initially bare Al(110), after adsorbing 8.9 Br per nm², removal of one surface atom as AlBr2(g), 0.90 nm² cell by r2SCAN+rVV10 (remark: not checked against measurements; a rebuilt layer, which a real surface needn't reach; an upper bound) => E_rem, lowest value among the sites found, any ligands sourced from the surface 2.39 eV
CH3CH2CHC adsorbed on Ru/Si-terminated CsCl-type RuSi(110) by rev-vdW-DF2 (remark: this method missed its lab check) => ΔE_form (ref. CH4(g) and H2(g)) 3.17 eV
the gas-phase dissociation Ir(O)H2⁻ → Ir(O)H + H⁻ by ωB97M-V//ωB97X-D3(BJ) (remark: not checked against measurements) => 0 K dissociation energy 4.35 eV
a free-standing (-101) film of 8 cation layers cut from monoclinic (P21/c) HfO2, at -3% biaxial strain, bare by r2SCAN+rVV10 (remark: not checked against measurements) => mean surface M–(μ_2-O) bond distance 2.01 angstrom, average Bader charge on surface O atoms bonded to 2 cations -1.25 e, mean surface M–(μ_3-O) bond distance 2.09 angstrom, average Bader charge on surface O atoms bonded to 3 cations -1.31 e
cyclo[CCH(O)CHCCHCH] adsorbed on W(110) by rev-vdW-DF2 (remark: this method missed its lab check) => formation energy referenced to gas-phase H2O, CH4 and H2 4.93 eV
non-crystalline In–Ga–Zn oxide with [In]:[Ga]:[Zn] = 1:1:4, O atom (bonded to 1 In and 2 Zn at 1.90 to 2.07 Å), undefected host, quenched structure no. 4 by r2SCAN with semicore states (remark: such values missed their lab check; a learned potential made the glass) => oxygen-17 quadrupolar coupling C_Q 4.75 MHz
thermal ALD cycle RhH(PF3)4/purge/HI/purge/H2/purge for Rh growth on Rh(111), doses: 10 Pa for 2 s then 100 Pa for 10 s then 100 Pa for 10 s, with 5 s purges by a mean-field microkinetic model on optB88-vdW//rev-vdW-DF2 (worse than guessing on published processes) (remark: this model missed its lab check; no growth of Rh, with solid Rh2P favoured; that may be false, as this functional puts deposition too far uphill; the precursor alone deposits more if its residues can form a compound; not yet steady; a gap in growth may be false, as a full layer can jam in the model) => net areal density of Rh atoms added per cycle at 200 °C 0.020 atoms/nm²
Pca2₁ HfO2 with 6.25% Gd on cation sites, compensated by vacancies on 1.56% of O sites, (111) film, equibiaxial strain +2%, one SQS realization, cell contents Hf30Gd2O63 by r2SCAN (remark: not checked against measurements) => direction-averaged clamped-strain static permittivity 25.5, out-of-plane static relative permittivity of the film, strain-clamped 23.6, mean optical dielectric constant 4.64, εaa(0) at fixed strain, a being the long axis 20.7, static dielectric constant along b at fixed strain 27.0, static dielectric tensor component ε33 at fixed strain, with 3 along the polar axis c 29.0
monoclinic zirconia, niobium-silicon pair (Nb_Zr–Si_Zr), charge -1, C1 symmetry, atom: the defect's Si, with 4 O as neighbours by r2SCAN => largest wavenumber from the one-atom partial Hessian (rest of the lattice frozen) 630 cm-1, Einstein wavenumber along the intermediate principal axis (all other atoms fixed) 603 cm-1, Einstein-oscillator wavenumber ν̃_E for one atom vibrating along its axis of smallest force constant in an otherwise rigid lattice 513 cm-1
amorphous InGaZnO4, O atom (bonded to 1 Ga and 2 Zn; 2.69 Å from the defect) at interstitial H (charge -1; as a hydroxyl; nearest metals Zn at 2.6 Å, Zn at 2.7 Å, In at 2.7 Å, In at 2.9 Å and Zn at 3.4 Å) by r2SCAN (remark: such values missed their lab check; a learned potential made the glass; it may ionize in a larger cell; metals trap two of the electrons, and in HSE06 such forms are almost never as stable as charge +1) => oxygen-17 quadrupolar coupling C_Q 3.93 MHz, quadrupolar asymmetry parameter ηQ 0.26
YPd2Ga in Pnma, no. 62, r2SCAN-optimized geometry, lattice parameters a > b > c by PBEsol + Boltzmann transport with a constant mean free path (remark: the same calculation in r2SCAN missed its lab check) => apparent carrier density 1/(e·abs(⟨RH⟩)) at 295 K 2.34 ×10²² cm⁻³, Hall mobility at 295 K divided by the mean free path in nm 1.60 cm²/(V s)
Sn–Re pair (neutral atoms, isolated), lowest state found, V(r)/(Z_1Z_2e²/4πε_0r) by scalar-relativistic r2SCAN (remark: not checked against measurements) => interatomic screening function at 0.9 Å separation 0.00758, interatomic screening function at 1 Å separation 0.00532
clean Si(001) 2×1, reaction Ge (second layer) + Si (top layer) → Ge (top layer) + Si (second layer) (direct exchange between the top two layers; the two bonded atoms swap places directly, with no adatom or vacancy to help), cell cross-section 2.36 nm² parallel to the surface by rev-vdW-DF2//r2SCAN+rVV10 (remark: not checked against measurements; a bare dimer is flat rather than buckled in some state) => energy barrier 1.34 eV, reverse activation energy 1.54 eV
gaseous ZrEt⁺, triplet, rearranged, cation of: ethylzirconium by ωB97X-D3(BJ) => shortest zirconium–carbon distance 2.121 angstrom
Sc segregated at the Σ5 (310)[001] symmetric tilt grain boundary in fcc Cu, 1 solute atom per 0.81 nm² by PBEsol (remark: only its sign in r2SCAN was checked against measurements) => ΔW_sep per solute atom (Rice-Wang), solute at the most stable site of either fracture surface, negative for embrittlement 0.73 eV
substitutional Mo at a site 2.2 Å below the Ti(0001) surface by RPBE on rescaled rev-vdW-DF2 geometries (remark: the same calculation in rev-vdW-DF2 missed its lab check on pure metals; magnetic, but relaxed without spin; reference state: run without spin, though it may be magnetic) => E_seg (vs. equivalent site 4.5 Å deep, negative when this site is preferred) -0.06 eV
bare amorphous Al2O3 substrate, surface O atom (bonded to 3 Al; 3.2 Å below the adsorbate-free surface's top heavy atom) beside reacted H2O (split into OH (on Al) and H (on O)), θ = 0.90 nm⁻² by HSE06 ΔSCF on r2SCAN+rVV10 geometries (remark: one small patch, and a learned potential made the glass; other products may be lower) => BE(O 1s) relative to E_vac of the surface prior to adsorption (single-line experimental calibration) 537.03 eV, O 1s CLS relative to the substrate component 0.21 eV
non-crystalline In–Ga–Zn oxide with [In]:[Ga]:[Zn] = 1:1:2, O atom (bonded to 4 Zn; 2.18 Å from the defect) at an O vacancy (charge 0; the missing O was bonded to 1 In, 1 Ga and 2 Zn; nearest metals Zn at 1.6 Å, In at 1.9 Å, Zn at 2.3 Å, Ga at 2.5 Å and Zn at 3.2 Å) by LAK on r2SCAN geometries (remark: such values missed their lab check; a learned potential made the glass; it may ionize in a larger cell; includes a lasting rearrangement of the glass) => oxygen-17 quadrupolar coupling C_Q 1.47 MHz
thermal ALD cycle MoF5/purge/NH3/purge/H2/purge for Mo growth on Mo(110), doses: 10 Pa for 2 s then 100 Pa for 10 s then 100 Pa for 10 s, with 5 s purges by a mean-field microkinetic model on rev-vdW-DF2 (worse than guessing on published processes) (remark: this model missed its lab check; by-products leave only because the model's crowding weakens their binding; self-limited growth, with solid MoN favoured) => net areal density of Mo atoms added per cycle at 300 °C 0.99 atoms/nm²
amorphous In-Ga-Zn oxide (In:Ga:Zn = 2:2:1), O atom (bonded to 1 In, 1 Ga and 1 Zn at 1.87 to 2.19 Å), defect-free, quenched sample 4 by LAK on r2SCAN geometries (remark: such values missed their lab check; a learned potential made the glass) => oxygen-17 quadrupolar coupling C_Q 4.03 MHz
the reaction 33/5 Al3Sc(s) + ScCp3(g) → 99/20 Al4C3(s) + 1/20 Sc2C3(s) + 15/2 ScH2(s) by optB88-vdW//rev-vdW-DF2 (remark: this method missed its lab check, putting depositions too far uphill) => ZPE-uncorrected reaction energy (electronic energies only) -12.72 eV, Gibbs free energy change at 200 °C for gaseous reactants and products each at 1 bar -12.27 eV, Gibbs free energy change at 300 °C for gaseous reactants and products each at 1 bar -11.81 eV, Gibbs free energy change at 400 °C for gaseous reactants and products each at 1 bar -11.37 eV
dissociative electron ionisation of an isolated SiHClI molecule into SiHI⁺, atomic chlorine and 2 outgoing electrons by B2GP-PLYP-D3(BJ)//ωB97X-D3(BJ) (remark: not checked against measurements) => 0 K thermochemical threshold energy 11.97 eV
Si(001)–Si2N2O interface, N atom (bonded to 3 Si at 1.68 to 1.72 Å; 3.7 Å into the amorphous Si2N2O from the interface) in a stack by HSE06 (remark: one small model of the interface) => IAO partial charge on N in the ground state -1.16 e
clean (10-10)-oriented AlN surface, surface N atom (bonded to H and 3 Al; level with the adsorbate-free surface's top heavy atom) beside reacted HCOOH (split into CHO2 (on Al) and H (on N)), θ = 1.08 nm⁻² by r2SCAN+rVV10 (remark: other products may be lower) => r(N-H) 1.02 angstrom, shortest N–Al bond length 1.85 angstrom, longest N–Al bond 1.95 angstrom